Calculated properties

| crystal | space group | system | method | remark | result |
|---|---|---|---|---|---|
| TaRbP₂O₈ | C2/m | +1.5% uniaxial strain along [001], other dimensions held | EV93 | doubtful | harmonic mean of the directional hole effective masses 3.906 m0 |
| Cs₂InF₅ (cesium indium fluoride) | P4/mmm | -0.75% biaxial strain in the (001) plane | HSE06 | - | a-axis length 6.714 Å; lattice parameter c 4.273 Å; density ρ 4.101 g/cc; average nearest-neighbour interatomic distance 2.355 Å; d_min(Cs–first shell) 3.209 Å; largest Cs–ligand distance in the first coordination shell 3.357 Å |